Calculated properties

Formula	Space group	Case	Functional	Remark	Result
wurtzite aluminium nitride	P6₃mc	C_N–B_Al complex, charge +2, Cs symmetry, local vibrational mode: the highest of 2, shared by the defect's B and C	PBEsol at r2SCAN's lattice	-	ω_harm 1169 cm-1
WCl5 adsorbed on Si-terminated tetragonal WSi2(112) precovered with 4.8 CH3 per nm²	-	1.24 nm² cell	rev-vdW-DF2	this method missed its lab check on clean surfaces; an adsorbed state may be short-lived	adsorption energy, with more negative values meaning stronger binding -0.64 eV
near-interfacial V_O defect with one H atom added, a-Hf₀.₅Zr₀.₅O₂ on a-SiO₂	-	0.3 Å from interface 1 on the amorphous Hf₀.₅Zr₀.₅O₂ side	HISS	one site in one model; includes a wider rearrangement of the stack; its depth differs with its charge; not checked against measurements	binding energy of H relative to a free H atom (positive if bound), Fermi level at the CBM of amorphous Hf₀.₅Zr₀.₅O₂ 4.08 eV
the reaction Ru(chd)(CO)3* → Ru(chd)(CO)2* + CO* on Ru(10-15) precovered with 5.9 NH per nm²	-	1.69 nm² cell, chd: 1,3-cyclohexadiene	RPBE//rev-vdW-DF2	the layer rearranges into a higher form than its reference, and a lower one may exist; an adsorbed state may be short-lived; the search may have missed a lower arrangement of the layer	activation energy from the adsorbed reactant 0.21 eV
amorphous oxide of Ga and Zn in the atomic ratio 2:1	-	Ga atom (bonded to 4 O; 2.99 Å from the defect) at an O vacancy holding two H (charge +2; as one H on metal and a hydroxyl; the missing O was bonded to 2 Ga and 1 Zn; nearest metals Ga at 1.8 Å, Ga at 1.9 Å, Zn at 3.2 Å, Ga at 3.4 Å and Ga at 3.5 Å)	r2SCAN	such values missed their lab check; a learned potential made the glass	NQCC C_Q for Ga-71 -28.9 MHz; electric-field-gradient (EFG) asymmetry η 0.68
the reaction AlH3(N(CH3)3)* → AlH2(N(CH3)3)* + H* on Rh(111) precovered with 11.9 Al per nm²	-	1.01 nm² cell	rev-vdW-DF2	this method missed its lab check on clean surfaces' barriers; the barrier may be too high, as the path starts above the reactants' lowest state; the surface itself rearranges; the layer rearranges into a higher form than its reference, and a lower one may exist; the search may have missed a lower arrangement of the layer	activation energy from the adsorbed reactant 0.60 eV; E_a,app (from the gas-phase reactant) -1.12 eV; ΔE_a,app (covered − clean), with gas-phase reference states 2.86 eV
wet-etch step in which H₃PO₄ in water breaks the Hf-O bond of the HfO₂ cluster model Hf(OH)F₂-OHf(OH)₃	-	with 3 extra explicit water molecules and 1 M etchant, route where the new group first attaches to the metal	ωB97M-V/C-PCM//B3LYP-D4	this method missed its lab check; the metal has fewer neighbors than in many solids, so may react far more easily than its film; the metal may hold too few waters; ωB97M-V's barriers on metals are below measured ones; forms with a further bridge, which can be much lower, were left out	activation free energy at 25 °C (largest rise from the reactants or any earlier minimum, on or off the pathway) 94.3 kJ/mol; log10 of the pseudo-first-order Eyring rate constant per bond in s⁻¹ at 25 °C and 1 mol/L etchant -3.7
α-cristobalite SiO2(101) with 4.9 single silanols per nm²	-	O atom (in C9H17N2O3Zr; bonded to O and C; accepting an H bond from O) of the adsorbed product of the step O-Zr(C5H5)(NMe2)2* + O3 → O-Zr(C5H5)(NMe2)(NMeCH2-OOOH)* (earlier: ZrCp(NMe2)3 binds at O-H and loses NMe2 as HNMe2), coverage 0.61 per nm²	r2SCAN on r2SCAN+rVV10 geometries	the product may have lower forms	ground-state Bader charge of O -0.56 e
amorphous In-Zn oxide (In:Zn = 2:1)	-	In atom (bonded to 6 O; 2.78 Å from the defect) at interstitial H (charge +1; as a hydroxyl; nearest metals In at 2.5 Å, In at 2.6 Å, Zn at 2.7 Å, In at 2.8 Å and Zn at 2.9 Å)	HSE06 on r2SCAN geometries	such values missed their lab check, which had only other elements; a learned potential made the glass	¹¹⁵In nuclear quadrupole coupling constant (C_Q) 175 MHz
[WO₄]2- + C₂H₄O₃ = [WO₂(C₂H₂O₃)(OH)₂]2- (aqueous)	-	ligand, in any protonation state: glycolate	ωB97M-V/C-PCM//B3LYP-D4 with no outer waters	not checked against measurements, and ωB97M-V/SMD's mean absolute error on binding constants is 9.3 log units	log10 equilibrium constant (25 °C) 8.5
Cu(111) (clean surface)	-	N atom (in C2H6N; bonded to 2 C, and to 2 Cu of the surface; one of 2 alike) of the adsorbed product of the step Ti(NMe2)3* → Ti(NMe2)2* + NMe2* (earlier: Ti(NMe2)4 dissociates at its bond to NMe2), surface concentration Γ = 1.14 nm⁻²	r2SCAN on r2SCAN+rVV10 geometries	the product may have lower forms	ground-state Bader charge of N -1.17 e; q_Bader(N) with the core hole (hole charge included) -1.16 e; extra electrons in the adsorbate's Bader volumes with the core hole relative to the ground state (overestimate of charge transfer) 0.69
wurtzite GaN co-doped with Ca (8.33% of cation sites) and Sn (8.33% of cation sites)	-	zero stress, single Ga₄₀Ca₄Sn₄N₄₈ SQS, homogeneous polarization switching via the nonpolar h-BN-like phase	HSE06 on r2SCAN+rVV10 geometries	-	calculated energy band gap (at the transition state) 2.06 eV
RuTi intermetallic	Pm-3m	bound C–vacancy pair, with the vacancy on the Ti site,	PBEsol on rescaled r2SCAN geometries	not checked against measurements	log₁₀ c_v for 50% C trapping at 100 °C (c_v in vacancies per host atom) -7.3; log₁₀ c_v for 50% C trapping at 400 °C (c_v in vacancies per host atom) -4.5; log₁₀ c_v for 50% C trapping at 800 °C (c_v in vacancies per host atom) -3.2
β-gallium sesquioxide	-	N_O–Ge_Ga complex, q = +1, S = 1/2, Ga site (4 O neighbors, d_avg = 1.84 Å) and O site (3 Ga neighbors, d_avg = 1.87 Å), point group ~C1	PBEsol on HSE06 geometries	-	summed spin population Σρ(Ga) -0.01 electrons; summed spin population Σρ(Ge) 0.00 electrons; summed spin population Σρ(N) 0.75 electrons; summed spin population Σρ(O) 0.26 electrons
gaseous GaH3(NMe3)	-	name: trihydrido(trimethylamine)gallium	G0W0@ωB97X-D3(BJ)//ωB97X-D3(BJ)	not checked against measurements	binding energy of occupied level 8, counted from the highest, with levels of like energy grouped 17.6 eV; binding energy of occupied level 9, counted from the highest, with levels of like energy grouped 20.8 eV; binding energy of occupied level 10, counted from the highest, with levels of like energy grouped 24.0 eV; binding energy of occupied level 11, counted from the highest, with levels of like energy grouped 24.6 eV; binding energy of occupied level 12, counted from the highest, with levels of like energy grouped 24.6 eV; binding energy of occupied level 13, counted from the highest, with levels of like energy grouped 29.8 eV
gas-phase ligand exchange between Ti(C₂H₅)F₃ and Zn(C₂H₅)₂ to form Ti(C₂H₅)₂F₂ and Zn(C₂H₅)F	-	-	ωB97X-D3(BJ)	-	change in entropy from reactants to products at 298 K and 1 bar -3.4 J/(mol K); ΣZPE(products) − ΣZPE(reactants) -2.2 kJ/mol
the reaction Al(CH3CH(CH2)CH3)I2* → AlI2* + CH3CH(CH2)CH3* on Al/Cu-terminated η2-CuAl(001) (axes b < c < a)	-	-	optB88-vdW//rev-vdW-DF2	this method puts whole depositions too far uphill	surface reaction energy ΔE, each adsorbate in its own cell 0.19 eV
single Hf atom on freestanding pristine monolayer 1T-PtS₂	-	-	rev-vdW-DF2 on r2SCAN+rVV10 geometries	the same calculation in r2SCAN+rVV10 missed its lab check; at its deepest site the atom has taken the place of one Pt, which it pushed off	E_bind at the most favourable binding site, free-atom reference, positive when bound 8.05 eV
V_N–2H complex near the interface of Si₃N₄ on the polar Al₀.₂₅Ga₀.₇₅N faces	-	interface 1: metal-face Al₀.₂₅Ga₀.₇₅N(0001)/Si₃N₄, 1.4 Å into Al₀.₂₅Ga₀.₇₅N	HSE06	one site in one model; its depth differs with its charge	spin-only total magnetic moment of the supercell, charge state +1 0.00 Bohr magnetons
hexagonal La2O3	P-3m1	Ba on La's site	HSE06	r2SCAN misplaces the host's 4f levels; the carriers may be the host's own; a charge may not be stable; the host's gap may be too narrow; not checked against measurements	transition level ε(2+/+) measured from the VBM 0.36 eV; transition level ε(2+/+) measured down from the CBM 4.88 eV
N vacancy decorated with 2 H atoms in the interfacial region of Al₂O₃ on GaN(0001)	-	d = 0.9 Å into GaN, interface 2: N-polar GaN(000-1)/Al₂O₃	r2SCAN	one site in one model; includes a wider rearrangement of the stack; the defect moves or rebonds away from this site; an unsure charge correction; the passivant doesn't stay bonded at the defect; not checked against measurements	binding energy (positive if bound) relative to 2 separate atoms of interstitial H 5.1 Å into the GaN (Fermi level at the VBM of GaN) 0.84 eV
bare, unpassivated (-111) surface of the monoclinic polymorph of ZrO₂	-	surface Zr atom (bonded to H and 6 O; 0.9 Å below the adsorbate-free surface's top heavy atom; one of 2 alike) beside intact adsorbed SiH4, surface concentration Γ = 0.75 nm⁻²	HSE06 ΔSCF on r2SCAN+rVV10 geometries	its lab check passed, but had no case like this; at best metastable, as a reacted form is lower; less sure for a transition metal in a compound	Zr 3d5/2 binding energy shift relative to the substrate peak -0.16 eV
amorphous oxide of In and Zn in the atomic ratio 5:1	-	O atom (neighbours In at 2.03 Å (which has 5 O), In at 2.07 Å (5 O), In at 2.13 Å (5 O); 3.86 Å from the defect) at an O vacancy with one H 2.3 Å away (charge -1; as H on metal; the missing O was bonded to 1 In and 2 Zn; the metals nearest to the vacant site are Zn at 1.5 Å, Zn at 1.6 Å, In at 1.8 Å, In at 3.0 Å and In at 3.7 Å)	r2SCAN	such values missed their lab check; a learned potential made the glass; it may ionize in a larger cell; metals trap two of the electrons, and in HSE06 such forms are almost never as stable as charge +1	¹⁷O quadrupolar coupling constant C_Q 5.44 MHz; electric-field-gradient (EFG) asymmetry η 0.13
a Ge vacancy near the interface of SiO2 on Si0.5Ge0.5(001) strained to Si	-	2.0 Å into the Si0.5Ge0.5 from interface 2, at a site bonded to 1 Ge + 3 Si	HSE06	one site in one model; one charge is only metastable; the defect moves or rebonds away from this site; includes a wider rearrangement of the stack; not converged with the cell's size; this method missed its lab check	(+1/0) charge transition level above the VBM of amorphous SiO₂ 3.68 eV; (+1/0) charge transition level below the CBM of amorphous SiO₂ 3.80 eV; thermodynamic charge-state transition energy (0/-1) from the valence band top of Si₀.₅Ge₀.₅ 1.04 eV; depth of the (0/-1) level below the Si₀.₅Ge₀.₅ conduction band minimum -0.30 eV; (0/-1) charge transition level above the VBM of amorphous SiO₂ 5.72 eV; (0/-1) charge transition level below the CBM of amorphous SiO₂ 1.75 eV
Re (rhenium)	P6₃/mmc	interstitial nitrogen diffusion, slowest axis, ∥ (001) plane	r2SCAN + harmonic transition-state theory	this method missed its lab check on diffusivities	log10 diffusivity (m²/s, T = 100 °C) -32.1; log10 diffusivity (m²/s, T = 400 °C) -20.2; log10 diffusivity (m²/s, T = 800 °C) -14.7; apparent activation energy of the diffusion coefficient at 400 °C 1.98 eV; log10 of the diffusion pre-exponential factor D_0 (m²/s) at 400 °C -5.4
4H-carborundum	-	O_C–B_Si complex, 4H host, defect with charge +1 and Cs point-group symmetry	r2SCAN	-	interatomic distance d_B–C from the defect B, averaged over 3 adjacent C atoms 1.636 Å; interatomic distance d_O–Si from the defect O, averaged over 3 adjacent Si atoms 1.850 Å; net spin magnetic moment 0 Bohr magnetons
the reaction CH2C* → CH2* + C* on Si-terminated HfSi(210) (axes b < c < a)	-	-	rev-vdW-DF2	not checked against measurements; the surface itself rearranges	surface reaction energy ΔE, each adsorbate in its own cell 0.56 eV
a-InGaZnO₄ cooled at a rate of 3 × 10¹² K/s	-	Zn atom (with a share of the trapped electrons; neighbours O at 1.98, 2.01 and 2.08 Å; nearest metal Ga at 2.50 Å; 1.42 Å from the defect) at an O vacancy with one H 2.4 Å away (charge -1; as H on metal; the missing O was bonded to 2 Ga and 1 Zn; the metals nearest to the vacant site are Zn at 1.4 Å, Ga at 1.4 Å, Ga at 2.0 Å, Zn at 3.4 Å and Zn at 3.7 Å)	r2SCAN	not checked against measurements; a learned potential made the glass; it may ionize in a larger cell; metals trap two of the electrons, and in HSE06 such forms are almost never as stable as charge +1; without the cell's charged background, about 0.2 eV higher per unit of positive charge; with the core hole its sign may differ	Zn 1s binding energy shift in the initial-state approximation, relative to the Zn mean in the pristine film 0.23 eV; ΔE_B(Zn 1s, initial state) with respect to the same site in the defect-free cell 0.65 eV
Al₈SbAs₇	F-43m	point defect Pd_Al, ordered alloy, 16e site, first shell of 3 As and 1 Sb atoms, mean neighbour distance 2.49 Å	DD-RSH-CAM	a charge may not be stable	lower limit of the stable charge states -2 e
reactant complex of the gas-phase protolysis Al(CH3CH(CH3)O)(CH3)2 + CH3C(O)OH → Al(CH3CH(CH3)O)(CH3C(O)O)(CH3) + CH4	-	calculated as a singlet	ωB97X-D3(BJ)	-	entropy relative to the separated reactants at 298 K and 1 bar -194.5 J/(mol K); Hirshfeld partial charge summed over the first reactant's atoms -0.25 e
anatase titanium(IV) oxide	I4₁/amd	point defect Y_Ti, spin-polarized, total moment 2 μB at charge state +1 and 1 μB at charge state 0	HSE06	the same atoms are lower as another defect; from an extrapolated curve; such barriers missed their lab check, and real ones can be far lower	classical electron capture barrier at charge +1 from the configuration coordinate diagram 0.29 eV; activation barrier for capture of an electron at charge +1, Marcus model 0.32 eV
thermal ALD of CuAl2 on Al/Cu-terminated θ-CuAl2(101) from Cu(hfac)(vtms), then AlH3(N(CH3)3)	-	doses: 10 Pa for 2 s then 100 Pa for 10 s, with 5 s purges, hfac: hexafluoroacetylacetonate, vtms: vinyltrimethylsilane, SiC5H12	a mean-field microkinetic model on optB88-vdW//rev-vdW-DF2 (worse than guessing on published processes)	this model missed its lab check; the precursor already loosens a ligand as it lands; the model has no sink for the precursor's carbon, so any that stays limits growth; some by-products' volatility is assumed; saturation is unsure, as dense layers rebuild the surface; the cycles deposit an excess of the co-reactant's metal, with solid AlF3 favoured; the co-reactant alone keeps depositing its own metal	net growth per cycle (GPC) of Al at 100 °C 18 atoms/nm²; net growth per cycle (GPC) of Cu at 100 °C 0.00 atoms/nm²